W(110) with no preadsorbed species, band of the bend of CH bonded to two C and W (mixed with the C-N stretch of NH bonded to C and two W; the 2nd highest in wavenumber of 7 such; 2 modes per cell) at the reacting site after the step aniline → NHPh* + H* (aniline dissociates at a bond to H), cell area 1.1 nm² by r2SCAN+rVV10 (remark: such values missed their lab check in r2SCAN+rVV10; the product may have lower forms) → harmonic wavenumber of the band's lowest mode 1112 cm-1, harmonic wavenumber of the band's highest mode 1116 cm-1
AlN(10-10), with one OH on each top Al and one H on each top N, band of the Al-O stretch of OH bonded to Al (mixed with the bend of OH bonded to Al; 3 modes per cell) at the reacting site before the step O-H* + SiMe3(NMe2) → O-SiMe3* + HNMe2, 0.9 nm² cell by r2SCAN+rVV10 → harmonic wavenumber of the band's lowest mode 760 cm-1, harmonic wavenumber of the band's highest mode 787 cm-1
β-Si$_{3}$N$_{4}$(0001) surface terminated with 6.0 NH$_{2}$ and 6.0 NH per nm², band of the rock of CH3 bonded to Si (mixed with the Si-N stretch of NH2 bonded to Si; the highest in wavenumber of 3 such; 3 modes per cell) at the reacting site after the step N-H* + SiMe3Cl → N-SiMe3* + HCl, cell area 1.5 nm² by r2SCAN+rVV10 (remark: such values missed their lab check in r2SCAN+rVV10; the product may have lower forms) → harmonic wavenumber of the band's lowest mode 845 cm-1, harmonic wavenumber of the band's highest mode 873 cm-1, harmonic wavenumber (as seen by a field normal to the surface) 865 cm-1, harmonic wavenumber (as seen by a field parallel to the surface) 855 cm-1
Q³ α-cristobalite SiO$_{2}$(101) surface (4.9 SiOH nm⁻²), band of the umbrella of CH3 bonded to Si (3 modes per cell) at the reacting site before the step O-SiMe3* + HfCl4 → O-HfCl3* + SiMe3Cl (earlier: SiMe3(NMe2) binds at O-H and loses NMe2 as HNMe2), cell area 1.6 nm² by r2SCAN+rVV10 (remark: such values missed their lab check in r2SCAN+rVV10) → harmonic wavenumber of the band's lowest mode 1268 cm-1, harmonic wavenumber of the band's highest mode 1279 cm-1
Si(110) surface with all other sites capped by H, band of the bend of SiH bonded to three Si (2 modes per cell) at the reacting site after the step Ge2H6(g) → Ge2H5* + H* (at two bonded surface atoms (bare Si and bare Si)), cell area 1.3 nm² by r2SCAN+rVV10 (remark: the product may have lower forms) → harmonic wavenumber of the band's lowest mode 628 cm-1, harmonic wavenumber of the band's highest mode 636 cm-1
hydroxylated MgO(111) surface (13.1 bridging OH/nm²), band of the bend of OH bonded to three Mg (mixed with the bend of OH bonded to Hf and three Mg; the 4th highest in wavenumber of 4 such; 6 modes per cell) at the reacting site after the step O-H* + Hf(NMe2)4 → O-Hf(NMe2)3* + HNMe2, cell area 0.9 nm² by r2SCAN+rVV10 (remark: such values missed their lab check in r2SCAN+rVV10; the product may have lower forms; less sure, as it couples to atoms that were held) → harmonic wavenumber of the band's lowest mode 562 cm-1, harmonic wavenumber of the band's highest mode 656 cm-1, harmonic wavenumber (as seen by a field normal to the surface) 572 cm-1, harmonic wavenumber (as seen by a field parallel to the surface) 607 cm-1
bare In$_{2}$O$_{3}$(111) in the bixbyite structure, band of the antisymmetric Mo-O stretch of O bonded to In and Mo (2 modes per cell) at the reacting site after the step MoO2Cl2 → MoO2Cl* + Cl*, cell area 1.8 nm² by r2SCAN+rVV10 (remark: such values missed their lab check in r2SCAN+rVV10; other bonds also changed, which the equation doesn't show; noisy force constants; the product may have lower forms) → harmonic wavenumber of the band's lowest mode 872 cm-1, harmonic wavenumber of the band's highest mode 885 cm-1
a-InGaZnO$_{4}$ with 6.9 surface OH sites per nm², band of the symmetric C-H stretch of CH2 bonded to C and N (2 modes per cell) at the reacting site before the step O-H* + O-SiH2(NEt2)* → (O)2SiH2* + HNEt2 (earlier: SiH2(NEt2)2 binds at O-H and loses NEt2 as HNEt2), cell area 1.2 nm² by r2SCAN+rVV10 (remark: such values missed their lab check in r2SCAN+rVV10; one small patch, and a learned potential made the glass) → harmonic wavenumber of the band's lowest mode 2984 cm-1, harmonic wavenumber of the band's highest mode 3004 cm-1, harmonic wavenumber (as seen by a field normal to the surface) 2984 cm-1, harmonic wavenumber (as seen by a field parallel to the surface) 2993 cm-1
Ir(111) with no preadsorbed species, band of the rock of CH3 bonded to Si (mixed with the antisymmetric Si-C stretch of CH3 bonded to Si; the 2nd highest in wavenumber of 3 such; 2 modes per cell) at the reacting site after the step SiHMe3 → SiMe3* + H*, cell area 1.0 nm² by r2SCAN+rVV10 (remark: such values missed their lab check in r2SCAN+rVV10; the product may have lower forms) → harmonic wavenumber of the band's lowest mode 727 cm-1, harmonic wavenumber of the band's highest mode 732 cm-1
Ru(0001) with 0.25 ML of O in hcp hollows, (2×2), band of the C-C stretch of CH3 bonded to C (2 modes per cell) at the reacting site after the step ZnEt2 → ZnEt* + Et*, cell area 1.0 nm² by r2SCAN+rVV10 (remark: such values missed their lab check in r2SCAN+rVV10; the product may have lower forms) → harmonic wavenumber of the band's lowest mode 1004 cm-1, harmonic wavenumber of the band's highest mode 1016 cm-1